compound, symmetry, system, theory, remark, result
"loss of one H atom from adsorbed CH2C(O)O to the Rh(100) surface, leaving CHC(O)O* and H*", -, -, harmonic transition-state theory on rev-vdW-DF2, this method missed its lab check on barriers, "log10 of the forward rate constant in s⁻¹ (200 °C) 6.8; log10 of the forward rate constant in s⁻¹ (300 °C) 8.0; log10 of the forward rate constant in s⁻¹ (400 °C) 8.9; log10 of the backward rate constant in s⁻¹ (300 °C, per site at unit coverages) 7.6"
w-aluminium nitride, -, "Be_{Al}-Mg_{Al} associate, charge -1, spin 1/2, about Cs symmetry, nucleus: N with 3 Al at 1.84 to 1.87 Å and 1 Mg at 2.01 Å, 3.38 Å from the atom with the most spin, mean of 2 alike", r2SCAN on HSE06 geometries, in a test radical the isotropic part was over 25% off the all-electron value, isotropic ¹⁴N hyperfine coupling a 2.11 MHz; axial ¹⁴N hyperfine coupling b (A∥ = a + 2b) 1.73 MHz
fivefold site of ScF3(100), -, "ligand transfer F* + AlCl(CH3)2 → Cl* + AlF(CH3)2, which hands Cl to a top Sc atom (originally bonded to 5 F; already with 1 Cl in place of as many F), 1.62 nm² supercell", ωB97M-V//r2SCAN+rVV10, not checked against measurements, energy of the most strongly bound state found (relative to the separated reactants) -2.45 eV
amorphous gallium zinc oxide with an atomic Ga:Zn ratio of 1:1, -, "Zn atom (bonded to 4 O; 3.66 Å from the defect) at an O vacancy (charge 0; the missing O was bonded to 2 Ga and 1 Zn; nearest metals Ga at 1.2 Å, Ga at 1.6 Å, Zn at 2.1 Å, Zn at 2.8 Å and Ga at 3.2 Å)", HSE06 on r2SCAN geometries, such values missed their lab check; a learned potential made the glass, quadrupole coupling C_Q of ⁶⁷Zn 20.0 MHz
elemental silicon-I, -, "C_{Si}-N_{i} associate, spin-polarized, total moment 1 μB at charge state 0 and 0 μB at charge state -1", DFT-r2SCAN, "such barriers missed their lab check, and real ones can be far lower", classical capture barrier from the configuration-coordinate curves (electron capture at charge 0) 0.01 eV; Marcus capture barrier (electron capture at charge 0) 0.01 eV; Marcus capture barrier (hole capture at charge -1) 0.62 eV
gaseous Mg(EtCp)F, -, name: (ethylcyclopentadienyl)fluoromagnesium, ωB97X-D3(BJ), -, zero-point energy 3.903 eV
clean Al(111), -, "reaction WF5* → WF4* + F* (further dissociation; following WF6 → WF5* + F*; the grafted W is bonded to four Al of the surface), 1.10 nm² supercell", r2SCAN+rVV10, not checked against measurements; a structure isn't fully relaxed; the initial surface has a lower form; the starting surface has a lower form, "reaction energy (to the product, at the best site found) -0.96 eV"
gaseous H2SO4, -, name: sulfuric acid, binary-encounter-Bethe (BEB) theory on G0W0 levels//ωB97X-D3(BJ), not checked against measurements, total electron-impact ionization cross section at 200 eV 7.91 Å²; total electron-impact ionization cross section at 500 eV 5.00 Å²; total electron-impact ionization cross section at 1000 eV 3.12 Å²
"Si0.5Ge0.5 (100) (2×1) dimer-reconstructed surface, one H per dimer atom, with 1.6 extra O/nm²", -, "recoil ejection of SiO2 from the surface, kick along the outward normal to the group SiO2 as a whole with ligands that it shared with its neighbours, which has 1 Si-Si, 1 Si-Ge and 2 O-Si bonds to the surface and whose Si lies 2.70 Å below the highest atom, 1.22 nm² cell at 0 K, one trajectory after a recoil of 13.35 eV, the departing fragment being the kicked atoms with any ligands that hung on them, less any that have broken away", r2SCAN molecular dynamics, -, kinetic energy of the departing fragment along the normal (at 8.24 fs) 11.14 eV; kinetic energy of the departing fragment along the normal (at 17.07 fs) 7.85 eV; kinetic energy of the departing fragment along the normal (at 28.91 fs) 4.94 eV; kinetic energy of the departing fragment along the normal (at 42.41 fs) 3.37 eV; kinetic energy of the departing fragment along the normal (at 58.91 fs) 2.37 eV; kinetic energy of the departing fragment along the normal (at 78.41 fs) 1.65 eV
"TS2 (aqueous Zr–O cleavage by HF2⁻, Zr(OH)3-OZr(OH)3 cluster model of ZrO2)", -, "no further explicit waters, etchant at 1 mol/L, a path on which the metal first binds the new group; at this point: Zr-F forms", B3LYP-D4/C-PCM, -, Zr-O distance (bond to the leaving group) 1.940 Å; magnitude of the imaginary frequency 93 cm-1; Zr-F distance (forming bond) 3.161 Å; angle between the forming bond and the bond to the leaving group 81 degrees
rhombohedral lanthanum aluminium oxide, -, "Co_{Al} center, total magnetic moment 2 μB for q = 0 and 3 μB for q = -1, metastable configuration at q = 0", HISS, a lower electronic state was found, mass-weighted displacement ΔQ between the charge states (0/-1) 1.73 amu^½ Å; largest displacement of an atom between the charge states (0/-1) 0.14 Å
a-InGaZnO (In:Ga:Zn = 2:1:2), -, "O atom (bonded to 2 In, 1 Ga and 1 Zn; to 2 In and 1 Zn without the defect; 2.64 Å from the defect) at an O vacancy with one H 2.9 Å away (charge -1; as H on metal; the missing O was bonded to 2 Ga and 1 Zn; the metals nearest to the vacant site are In at 2.1 Å, In at 2.1 Å, Zn at 2.2 Å, Zn at 3.3 Å and Ga at 3.4 Å)", DFT-r2SCAN, "not checked against measurements; a learned potential made the glass; it may ionize in a larger cell; metals trap two of the electrons, and in HSE06 such forms are almost never as stable as charge +1; includes a lasting rearrangement of the glass; without the cell's charged background, about 0.2 eV higher per unit of positive charge; with the core hole its sign may differ", initial-state O 1s binding-energy shift (relative to its element's mean in the defect-free film) 0.04 eV; initial-state O 1s binding-energy shift (relative to the same atom without the defect) 0.93 eV
amorphous gallium zinc oxide with an atomic Ga:Zn ratio of 1:5, -, "O atom (neighbours Zn at 1.95 Å (which has 4 O), Zn at 1.97 Å (4 O), Zn at 1.99 Å (4 O), Zn at 2.01 Å (4 O); 2.16 Å from the defect) at an O vacancy (charge +2; the missing O was bonded to 4 Zn; nearest metals Zn at 2.1 Å, Zn at 2.4 Å, Zn at 2.5 Å, Zn at 2.5 Å and Zn at 3.0 Å), spectral broadening 1 eV, measured ZnO peak used as the energy calibration standard", r2SCAN with half a core hole, such values missed their lab check; a learned potential made the glass, onset of the O K-edge absorption (where the cross-section reaches 0.25 Mb) 531.89 eV; centroid of the O K-edge absorption (over 528 to 548 eV) 538.99 eV; peak energy of the O K-edge absorption (1st of 3 peaks) 534.8 eV; peak energy of the O K-edge absorption (2nd of 3 peaks) 537.7 eV; peak energy of the O K-edge absorption (3rd of 3 peaks) 546.9 eV
alpha-Al2O3, R-3c, "C on Al's site next to Y on Al's site, in its lowest form at each charge", DFT-HSE06, not checked against measurements, "relaxation volume (charge +1, Fermi level at the valence band top) 15.4 Å³; relaxation volume (charge +1, Fermi level at the conduction band bottom) 23.7 Å³; slope of the formation energy with tensile biaxial strain in the (001) plane (charge +1, Fermi level at the valence band top) -226 meV/%; slope of the formation energy with tensile strain under uniaxial stress along [100] (charge +1, Fermi level at the valence band top, minimum over orientations) -116 meV/%; slope of the formation energy with tensile strain under uniaxial stress along [100] (charge +1, Fermi level at the valence band top, maximum over orientations) -42 meV/%"
β-Si3N4(0001) with 6.0 NH2 and 6.0 NH per nm², -, "band of the antisymmetric deformation of CH3 bonded to N (8 modes per cell) at the reacting site before the step N-Hf(NH2)(NMe2)2* + NH3 → N-Hf(NH2)2(NMe2)* + HNMe2 (earlier: Hf(NMe2)4 binds at N-H and loses NMe2 as HNMe2, then NH3 replaces the grafted group's NMe2 with NH2, releasing HNMe2), 1.5 nm² cell", DFT-PBEsol, such values missed their lab check in r2SCAN+rVV10, harmonic wavenumber (intensity-weighted mean) 1406 cm-1
a-InGaZnO (In:Ga:Zn = 3:2:1), -, "O atom (bonded to 2 In and 2 Ga; 3.35 Å from the defect) at an O vacancy (charge +2; the missing O was bonded to 1 In, 1 Ga and 2 Zn; nearest metals In at 2.2 Å, Zn at 2.3 Å, Ga at 2.5 Å, Zn at 2.6 Å and In at 3.6 Å)", DFT-r2SCAN, such values missed their lab check; a learned potential made the glass; includes a lasting rearrangement of the glass, quadrupole coupling C_Q of ¹⁷O 3.06 MHz; field-gradient asymmetry η 0.66
"2×1-reconstructed Ge(001), otherwise H-terminated", -, "reaction Sb(CH3)3(g) → Sb(CH3)2* + CH3* (dissociative adsorption) at the two atoms of one dimer (bare Ge and bare Ge), 2.56 nm² supercell", rev-vdW-DF2//r2SCAN+rVV10, r2SCAN+rVV10 missed its lab check on barriers; one fragment hasn't reached its own site; other bonds change too, reverse barrier 1.87 eV
vitreous Zr2Al2O7, -, "reaction Al-O + H2 → Al-H + H-O of one molecule with one Al-O bond, at a representative 1.83 Å Al–O bond, with the attacked Al coordinated by 5 O, and the leaving O by 2 Al and 1 Zr at 105° and 152° to that bond", r2SCAN+rVV10, this method missed its lab check on reaction energies; a learned potential made the glass; other bonds change too; the search is unsure in glasses with a metal, "free energy of reaction (each gas at 1 bar, 25 °C) 2.07 eV; free energy of reaction (each gas at 1 bar, 400 °C) 2.59 eV; free energy of reaction (each gas at 1 bar, 900 °C) 3.28 eV"
MoP (molybdenum monophosphide), P-6m2, Au_{Mo} center, DFT-r2SCAN, not checked against measurements, solution energy (against bulk Au and bulk Mo) 3.67 eV
o-hafnium(IV) oxide, Pca2_1, "Ti_{Hf}-v_{O} associate, charge +1, spin 1/2, on the O site with 4 Hf at a mean 2.18 Å, about C1 symmetry, nucleus: O with 2 Hf at 2.05 to 2.09 Å and 1 Ti at 2.14 Å, 2.14 Å from the atom with the most spin", r2SCAN on HSE06 geometries, the electron may be partly the host's own; in a test radical the isotropic part was over 25% off the all-electron value, isotropic ¹⁷O hyperfine coupling a -2.37 MHz; axial ¹⁷O hyperfine coupling b (A∥ = a + 2b) -2.90 MHz
amorphous In-Zn oxide (In:Zn = 1:2), -, "O atom (of a hydroxyl; neighbours Zn at 2.01 Å (which has 5 O), In at 2.16 Å (6 O); H at 0.971 Å; 0.97 Å from the defect) at interstitial H (charge -1; as a hydroxyl; nearest metals Zn at 2.2 Å, In at 2.5 Å, Zn at 2.5 Å, Zn at 2.6 Å and Zn at 2.7 Å)", DFT-r2SCAN, "such values missed their lab check; a learned potential made the glass; it may ionize in a larger cell; metals trap two of the electrons, and in HSE06 such forms are almost never as stable as charge +1; includes a lasting rearrangement of the glass", quadrupole coupling C_Q of ¹⁷O -6.10 MHz; field-gradient asymmetry η 0.54
gaseous InMe2(NC4H8), -, name: dimethyl(pyrrolidino)indium, G0W0@ωB97X-D3(BJ)//ωB97X-D3(BJ), not checked against measurements, "binding energy of occupied level 20 (counted from the highest, with levels of like energy grouped) 27.3 eV"
clean W(110), -, "intact adsorbed H2S, adsorption density 0.88 nm⁻²", r2SCAN on r2SCAN+rVV10 geometries, "at best metastable, as a reacted form is lower", work function with the adsorbate 4.30 eV
reaction SiIN(C(CH3)(NCH3))(CH3)* → Me-amd* + SiI* on Sc/Si-terminated ScSi(010) (axes c < a < b), -, "Me-amd: N,N'-dimethylacetamidinate", rev-vdW-DF2, "this method missed its lab check; the path may rise further; the barrier may be far too high, as the path may not begin at the reactant's lowest pose; only an estimate, as no saddle converged; further bonds break past the saddle", activation barrier from the adsorbed reactant 1.15 eV
hexagonal ZnO (P63mc) in which Ge substitutes for 2.08% of the Zn (dopant concentration 8.8×10²⁰ cm⁻³), -, "neutral dopants in a periodic supercell, lattice constants fixed at the undoped r2SCAN values, 3m site symmetry, without SOC", HSE06 on r2SCAN geometries, this method missed its lab check; the Fermi level is uncertain, Fermi level above the valence band edge 3.749 eV; rise of the absorption edge 1.424 eV
clean GaN(10-10), -, "ordered monolayer of the phosphonic acid C12H11O3P (R-PO(OH)2 → RPO3H* + H*, R = biphenyl-4-yl, H* on a surface anion), molecular coverage 2.43 nm⁻², 2 per periodic cell", r2SCAN+rVV10 on rev-vdW-DF2 geometries, "not checked against measurements; protons moved, so the layer isn't quite the equation's product", "reaction energy per molecule (from the uncoated surface and the gas, negative if favourable) -5.96 eV"
amorphous MgAl2O4, -, "one He atom, at one cell's bottleneck, in a ring of 3 Al, 1 Mg and 4 O atoms, centred 1.79 Å from the nearest atom of the undisturbed glass, closest contact He to Al 1.87 Å, at the transition state", r2SCAN+rVV10, a learned potential made the glass, Bader charge of He -0.07 e; largest displacement of an atom of the glass 0.20 Å; strain energy of the glass 0.21 eV
a-InGaZnO (In:Ga:Zn = 2:3:1), -, "Ga atom (bonded to 4 O; 1.98 Å from the defect) at an O vacancy (charge +2; the missing O was bonded to 2 Ga and 1 Zn; nearest metals Ga at 2.0 Å, Zn at 2.1 Å, Zn at 2.7 Å, Ga at 3.2 Å and Ga at 3.2 Å)", LAK on r2SCAN geometries, "such values missed their lab check; a learned potential made the glass; includes a lasting rearrangement of the glass; the sign means little, as η is near 1", quadrupole coupling C_Q of ⁷¹Ga -17.7 MHz
amorphous indium zinc oxide with an atomic In:Zn ratio of 5:1, -, "In atom (neighbours O at 2.06, 2.06, 2.17 and 2.17 Å; H at 1.87 Å; nearest metal Zn at 3.07 Å; 1.87 Å from the defect) at interstitial H (charge -1; as H on metal; nearest metals In at 1.9 Å, In at 2.0 Å, In at 2.8 Å, Zn at 3.0 Å and In at 3.2 Å)", HSE06 on r2SCAN geometries, "such values missed their lab check, which had only other elements; a learned potential made the glass; usually not the lowest form at this charge; includes a lasting rearrangement of the glass", quadrupole coupling C_Q of ¹¹⁵In 358 MHz; field-gradient asymmetry η 0.50
α-quartz germanium(IV) oxide, -, "Si_{Ge}-Si_{Ge} associate, charge 0, C1 symmetry, local vibrational mode: the 13th highest of 16, in a phonon gap", DFT-r2SCAN, -, "share of the mode's kinetic energy (on an O 1.62 Å from the defect's Si, the higher in share of 2 such) 0.23; share of the mode's kinetic energy (on an O 1.63 Å from the defect's Si, the highest in share of 4 such) 0.15; share of the mode's kinetic energy (on an O 1.63 Å from the defect's Si, the 2nd highest in share of 4 such) 0.14; share of the mode's kinetic energy (on an O 1.62 Å from the defect's Si, the lower in share of 2 such) 0.10; share of the mode's kinetic energy (on an O 1.63 Å from the defect's Si, the 3rd highest in share of 4 such) 0.09; share of the mode's kinetic energy (on the other of the defect's two Si) 0.09"
neutral complex [Mo(C2H4NO2)(OH)3(H2O)] in water, -, "distorted octahedral, triplet, ligand bound by 1 amine N and 1 carboxyl O; ligand, in any protonation state: glycinate", ωB97M-V/SMD//B3LYP-D4 with no outer waters, -, intrinsic atomic orbital charge on Mo 1.67 e; intrinsic atomic orbital charge on the glycinate ligand -0.43 e; mean intrinsic atomic orbital charge per hydroxide ligand -0.47 e; intrinsic atomic orbital charge on the water ligand 0.17 e; intrinsic atomic orbital charge on the most positive H 0.439 e; spin population on Mo 1.86
NbSi2 (niobium disilicide), P6_222, Zn_{Si} center, DFT-r2SCAN, not checked against measurements, solution energy (against bulk Zn and bulk Si) 0.83 eV